We ran ωB97M-V/C-PCM//B3LYP-D4 on the aqueous cleavage of the B-N bond of B(OH)2-NHBH2 (a cluster model of boron nitride) by water (3 further explicit waters, in pure water, associative path) (remark: this method missed its lab check; in ωB97M-V/SMD it lies below a neighboring minimum, so is no barrier from that side) and found that its G(TS3, B-N breaking) − ΣG(isolated reactants) at 25 °C is 69.8 kJ mol⁻¹.